First-principles data

rhombohedral InGaPSb(11-20) slab (space group R3m), 4.2 Å thick film; DFT (PBEsol); nearest-neighbor distance averaged over all atoms: 2.431 angstrom; height difference between the highest and lowest nuclei in the film: 2.883 angstrom; min. internuclear distance: 2.318 angstrom
B2 CoTi(110) slab (space group Pm-3m), 8.4 Å thick film; DFT (PBE); nearest-neighbor distance averaged over all atoms: 2.481 angstrom; height difference between the highest and lowest nuclei in the film: 6.446 angstrom; min. internuclear distance: 2.381 angstrom
Zr2Ti2TeSe7, freestanding sheet; DFT (PBEsol); nearest-neighbor distance averaged over all atoms: 2.585 angstrom; vertical distance between the top and bottom atoms: 3.395 angstrom; a-axis length: 7.254 angstrom; lattice parameter b: 12.58 angstrom; mean nearest-neighbour (NN) distance of selenium for a coordination number of 3: 2.606 angstrom; mean nearest-neighbour (NN) distance of tellurium for a coordination number of 3: 2.817 angstrom
trigonal Pb3S2Se(11-20) slab (space group P-3m1), 8.6 Å thick film; DFT (PBE); nearest-neighbor distance averaged over all atoms: 2.773 angstrom; height difference between the highest and lowest nuclei in the film: 6.513 angstrom; min. internuclear distance: 2.743 angstrom
rhombohedral MgScGaO4(11-20) slab (space group R3m), 8.2 Å thick film; r2SCAN meta-GGA; nearest-neighbor distance averaged over all atoms: 1.933 angstrom; height difference between the highest and lowest nuclei in the film: 6.901 angstrom; min. internuclear distance: 1.832 angstrom
trigonal SiGe5C6(10-10) slab (space group P31m), 4.8 Å thick film; DFT (PBEsol); nearest-neighbor distance averaged over all atoms: 1.694 angstrom; height difference between the highest and lowest nuclei in the film: 3.578 angstrom; min. internuclear distance: 1.340 angstrom
FeB-type hafnium monosilicide(010) slab, 7.6 Å thick film; DFT (PBE); nearest-neighbor distance averaged over all atoms: 2.545 angstrom; height difference between the highest and lowest nuclei in the film: 5.835 angstrom; min. internuclear distance: 2.414 angstrom
MnP-type PtGe (space group Pnma), (001) surface, 9.1 Å film; DFT-LDA; nearest-neighbor distance averaged over all atoms: 2.466 angstrom; height difference between the highest and lowest nuclei in the film: 8.177 angstrom; min. internuclear distance: 2.432 angstrom
monoclinic La3LuO6(010) slab (space group Cm), 7.7 Å thick film; r2SCAN meta-GGA; nearest-neighbor distance averaged over all atoms: 2.237 angstrom; height difference between the highest and lowest nuclei in the film: 6.282 angstrom; min. internuclear distance: 2.091 angstrom
D022 VAl3 (space group I4/mmm), (100) surface, 5.7 Å film; DFT (PBE); nearest-neighbor distance averaged over all atoms: 2.665 angstrom; height difference between the highest and lowest nuclei in the film: 3.911 angstrom; min. internuclear distance: 2.591 angstrom
L10 PdPt(110) slab (space group P4/mmm), 17.5 Å thick film; r2SCAN meta-GGA; nearest-neighbor distance averaged over all atoms: 2.745 angstrom; height difference between the highest and lowest nuclei in the film: 15.79 angstrom; min. internuclear distance: 2.695 angstrom
LaScTe (space group P4/nmm), (100) surface, 8.9 Å film; DFT (PBE); nearest-neighbor distance averaged over all atoms: 3.131 angstrom; height difference between the highest and lowest nuclei in the film: 6.811 angstrom; min. internuclear distance: 3.056 angstrom
tetragonal Ti2Ni2In(100) slab (space group P42/mnm), 10.3 Å thick film; DFT (PBEsol); nearest-neighbor distance averaged over all atoms: 2.476 angstrom; height difference between the highest and lowest nuclei in the film: 8.998 angstrom; min. internuclear distance: 2.348 angstrom
rock-salt tantalum(IV) carbide(001) slab (space group Fm-3m), 17.9 Å thick film; DFT (PBE); nearest-neighbor distance averaged over all atoms: 2.204 angstrom; height difference between the highest and lowest nuclei in the film: 15.84 angstrom; min. internuclear distance: 2.101 angstrom
trigonal Ge2SiC(11-20) slab (space group P3m1), 3.5 Å thick film; DFT (PBEsol); nearest-neighbor distance averaged over all atoms: 2.019 angstrom; height difference between the highest and lowest nuclei in the film: 2.881 angstrom; min. internuclear distance: 1.762 angstrom
CaBiS2F (space group P4/nmm), sheet, 1 layer; PBE+D3(BJ); nearest-neighbor distance averaged over all atoms: 2.505 angstrom; vertical distance between the top and bottom atoms: 10.83 angstrom; a-axis length: 3.917 angstrom
orthorhombic Hf2ZrTiN4Br4 (space group Fmm2), freestanding sheet, number of layers: 1; r²SCAN+D3(BJ); nearest-neighbor distance averaged over all atoms: 2.269 angstrom; vertical distance between the top and bottom atoms: 5.805 angstrom; a-axis length: 7.040 angstrom; lattice parameter b: 8.095 angstrom
rhombohedral PbSnGeTe4 (space group R3m), freestanding sheet, thickness of 2 layers; rev-vdW-DF2; nearest-neighbor distance averaged over all atoms: 2.985 angstrom; vertical distance between the top and bottom atoms: 24.99 angstrom; average spacing between adjacent layers: 13.80 angstrom
Ag2NiSn (space group Pmn21), (100) surface, 9.1 Å film; DFT (PBEsol); nearest-neighbor distance averaged over all atoms: 2.692 angstrom; height difference between the highest and lowest nuclei in the film: 7.137 angstrom; min. internuclear distance: 2.565 angstrom
rhombohedral ordered InP0.5Sb0.5(11-20) slab (space group R3m), 4.4 Å thick film; DFT (PBEsol); nearest-neighbor distance averaged over all atoms: 2.566 angstrom; height difference between the highest and lowest nuclei in the film: 3.159 angstrom; min. internuclear distance: 2.489 angstrom
modified-fluorite ruthenia(001) slab, 9.6 Å thick film; DFT (PBEsol); nearest-neighbor distance averaged over all atoms: 1.916 angstrom; height difference between the highest and lowest nuclei in the film: 8.536 angstrom; min. internuclear distance: 1.836 angstrom
rhombohedral InGaAsSb(11-20) slab (space group R3m), 8.8 Å thick film; DFT (PBE); nearest-neighbor distance averaged over all atoms: 2.605 angstrom; height difference between the highest and lowest nuclei in the film: 7.763 angstrom; min. internuclear distance: 2.506 angstrom
wurtzite InN (space group P63mc), (11-20) surface, 5.3 Å film; DFT (PBEsol); nearest-neighbor distance averaged over all atoms: 2.087 angstrom; height difference between the highest and lowest nuclei in the film: 3.625 angstrom; min. internuclear distance: 2.060 angstrom
In4AlP3As2 (space group R3m), (11-20) surface, 6.3 Å film; DFT (PBE); nearest-neighbor distance averaged over all atoms: 2.520 angstrom; height difference between the highest and lowest nuclei in the film: 4.944 angstrom; min. internuclear distance: 2.330 angstrom
monoclinic Ta3GeSi5(001) slab (space group C2), 19.9 Å thick film; DFT (PBE); nearest-neighbor distance averaged over all atoms: 2.573 angstrom; height difference between the highest and lowest nuclei in the film: 18.15 angstrom; min. internuclear distance: 2.529 angstrom
trigonal HfZr2CN2(10-10) slab (space group P-3m1), 8.4 Å thick film; DFT (PBEsol); nearest-neighbor distance averaged over all atoms: 2.137 angstrom; height difference between the highest and lowest nuclei in the film: 7.109 angstrom; min. internuclear distance: 2.017 angstrom
rhombohedral BiSbSeTe2 (space group R3m), freestanding sheet, number of layers: 1; PBE+D3(BJ); nearest-neighbor distance averaged over all atoms: 3.005 angstrom; vertical distance between the top and bottom atoms: 7.176 angstrom; a-axis length: 4.209 angstrom
rhombohedral Sb2SeTe2 (space group R3m), freestanding sheet, number of layers: 1; PBE+D3(BJ); nearest-neighbor distance averaged over all atoms: 2.947 angstrom; vertical distance between the top and bottom atoms: 7.282 angstrom; a-axis length: 4.160 angstrom
WC-type molybdenum monophosphide(11-20) slab, 11.2 Å thick film; DFT (PBEsol); nearest-neighbor distance averaged over all atoms: 2.408 angstrom; height difference between the highest and lowest nuclei in the film: 9.893 angstrom; min. internuclear distance: 2.357 angstrom
orthorhombic ordered Zr0.25Ti0.75O2(010) slab (space group Cmmm), 9.8 Å thick film; DFT-LDA; nearest-neighbor distance averaged over all atoms: 1.893 angstrom; height difference between the highest and lowest nuclei in the film: 8.926 angstrom; min. internuclear distance: 1.816 angstrom
hexagonal InAlO3(10-10) slab (space group P63/mmc), 5.6 Å thick film; DFT (PBEsol); nearest-neighbor distance averaged over all atoms: 1.900 angstrom; height difference between the highest and lowest nuclei in the film: 4.657 angstrom; min. internuclear distance: 1.752 angstrom
L10 TiGa(110) slab (space group P4/mmm), 3.9 Å thick film; DFT (PBEsol); nearest-neighbor distance averaged over all atoms: 2.767 angstrom; height difference between the highest and lowest nuclei in the film: 1.974 angstrom; min. internuclear distance: 2.764 angstrom